First-principles data

clean hexagonal La2O3(0001), Cl atom (in Cl4Si2; bonded to Si, and to La of the surface; one of 2 alike) of reacted Si2Cl6 (split into Cl4Si2 (on La and O) and 2 × Cl (on La)), coverage 0.83 per nm² by r2SCAN ΔSCF on r2SCAN+rVV10 geometries (remark: not checked against measurements; other products may be lower) -> Cl 2p3/2 BE shift, initial-state part (reference: Cl bonded to Si in gas-phase Si2Cl6) -1.12 eV
Mg and Ge co-doped wurtzite AlN (16.7% and 16.7% of cation sites, respectively), stress-free, one quasi-random Al32Mg8Ge8N48 cell, lowest unconstrained path found for polarization reversal in 48 formula units by r2SCAN (remark: not checked against measurements) -> energy barrier to polarisation reversal, ΔE_b 78.9 meV per formula unit